When CoI6 [I4_1/a] is calculated with r2SCAN+U+rVV10, the formation energy is -0.06 eV/atom.
When Hf3Ni2CuGa3 [P-62m] is calculated with r2SCAN, the volume is 15.4 Å³/atom.
We ran r2SCAN+rVV10 on Cs3CoBr5 [I4/mcm] and found that its formation energy is -1.62 eV/atom.
When C5H3O2N2Cl [P1] is calculated with r2SCAN+D4, the density is 1.79 g/cm³ and the energy above competing phases is 503 meV/atom.
We ran r2SCAN+rVV10 on PaCCl [P4/nmm] and found that its calculated least direct gap is 1.22 eV.
When Cs3NaS [P6_3/mmc] is calculated with PBE, the calculated band gap is 0.57 eV.
When In3SbAs2 [Imm2] is calculated with r2SCAN, the density is 5.57 g/cm³, the energy above competing phases is 14 meV/atom and the cohesive energy is 2.91 eV/atom.
We ran PBE on Ti2VB3H3 [P-3m1] and found that its shear modulus is 125 GPa and its Young's modulus is 311 GPa.
We ran r2SCAN on RbCrF4 [P4/mbm] and found that its volume is 14.9 Å³/atom.
When elpasolite Rb2NaYF6 is calculated with HSE06, the calculated least direct gap is 8.70 eV, the density is 3.72 g/cm³ and the energy above competing phases is -3 meV/atom.
We ran PBE on Ba2Er2Se3S2 [Cmc2_1] and found that its density is 5.72 g/cm³.
When antiperovskite Ca3PbO [Pm-3m] is calculated with r2SCAN+rVV10, the shear modulus is 52.1 GPa and the Young's modulus is 121 GPa.
When Sc3Rh5B2 [P4/mbm] is calculated with r2SCAN, the shear modulus is 91.8 GPa and the Young's modulus is 237 GPa.
We ran r2SCAN+U+rVV10 on CoCl2 [P4_2/nmc] and found that its formation energy is -0.99 eV/atom. Experimentally, CoCl2 (CdCl2 type, R-3m) has a formation enthalpy of -313 kJ/mol.
When ThNi5Be4Si4 [I4/mcm] is calculated with r2SCAN, the formation energy is -0.54 eV/atom.
When BaBeF4 [Pnma] is calculated with PBE0, the magnetic moment is 0.00 μB/atom.
When CsBaCrF6 [P6_3mc] is calculated with HSE06, the band gap by HSE06 is 6.06 eV.
We ran r2SCAN+rVV10 on LiCu3Se3 [C2/m] and found that its density is 5.54 g/cm³, its cohesive energy is 3.57 eV/atom and its states at Fermi level is 0.466 per eV per atom.
We ran r2SCAN on NpCoSi2 [Cmcm] and found that its volume is 16.3 Å³/atom.
When Y3Cu2Ge3 [P-62m] is calculated with PBE, the volume is 21.2 Å³/atom.
We ran r2SCAN on ScRu4Si3 [I4/mmm] and found that its formation energy is -0.77 eV/atom.
We ran r2SCAN+U on Co2O(PO4) [Pnnm] and found that its density is 3.93 g/cm³ and its energy above competing phases is 55 meV/atom.
We ran r2SCAN on WCoBe2 [P4mm] and found that its density is 10.41 g/cm³, its energy above competing phases is 202 meV/atom, its cohesive energy is 5.11 eV/atom and its states at Fermi level is 0.27 per eV per atom.
We ran r2SCAN on Na4OsO5 [I4/m] (remark: the magnetic order is undecided) and found that its magnetic moment is 0.00 μB/atom.